Formula, Space group, Theory, Formation enthalpy [eV atom⁻¹]
half-Heusler ZrCoSb, F-43m, optB88-vdW, -0.8